DFT results

formula	symmetry	system	theory	remark	highest phonon wavenumber at q = 0 (without LO–TO splitting) [cm^-1]
ZnPbSn2Te4	P2/m	-	DFT-PBEsol	without LO-TO splitting	125
CrF6Zn	R-3, rhombohedral	-1.2% uniaxial strain along [0001]	HISS	without LO-TO splitting	697
BaNi2Si2O7	I4/mmm	-	SevenNet-0 (machine-learned potential)	not the ground state; without LO-TO splitting	762
AlBa2O5Sc	Imma, orthorhombic	-	DFT-r2SCAN	without LO-TO splitting	838
Au8Mo	I4/mmm, tetragonal	-	DFT-r2SCAN	without LO-TO splitting	160
KMg4Sb3	R-3m, rhombohedral	+3% biaxial strain in the (0001) plane	MACE-MPA-0+D3(BJ) (machine-learned potential)	without LO-TO splitting	287
Al2Cd3Te6	R3, rhombohedral	-	MACE-MPA-0 (machine-learned potential)	without LO-TO splitting	283
BaCuNiSi	P-6m2, hexagonal	-	PET-OMat-S (machine-learned potential)	without LO-TO splitting	321